{"compound": "Cu2BaGeS3Se", "space_group": "P1", "system": "biaxial ε∥ = -1%, (100) plane", "method": "r2SCAN+D3(BJ)", "strain energy Es [meV/atom]": 1.321, "mean in-plane normal stress in the tension-positive convention [GPa]": -0.935}
{"compound": "C15b Laves phase SnCu4Mg", "system": "under biaxial strain of +2% in the (001) plane, other dimensions fixed", "method": "r2SCAN+rVV10", "density of states within about 0.2 eV of the Fermi energy [states/eV per atom]": 0.147, "strain energy Es [meV/atom]": 9.250, "mean in-plane normal stress in the tension-positive convention [GPa]": 4.990}
{"compound": "Sr2SeF2", "space_group": "I4/mmm", "method": "DFT (LDA)", "me* [m_0]": 0.65}
{"compound": "RbCs2As", "space_group": "Fm-3m", "method": "DFT-r2SCAN", "directionally averaged hole effective mass (harmonic mean) [m_0]": 0.957, "C11 [GPa]": 12.82, "C12 [GPa]": 12.84, "C44 [GPa]": 11.60}